Simulation summary

Compound; Theory; Remark; Result
zinc selenide/In0.3125Al0.25Ga0.4375As heterojunction, pseudomorphic on Ge(110); HSE06 + SOC; -; "hole barrier from the first layer into the second -1.03 eV; calculated first layer's gap 2.32 eV; calculated second layer's gap 1.29 eV"
β-In0.5Ga1.5O3/β-Al0.5In0.5GaO3 on β-Al0.5In0.5GaO3(010); a dielectric-dependent hybrid + SOC; this method failed a lab check: barrier for holes; hole barrier from the first layer into the second -0.130 eV